{"formula": "CSiO₄", "sg": "F4̄3m, cubic", "xc": "r²SCAN", "ρ_calc [g/cm^3]": 2.173, "average nearest-neighbor distance [Å]": 1.403, "lattice parameter a [Å]": 6.827, "average nearest-neighbor distance at the 4-coordinate C site [Å]": 1.365}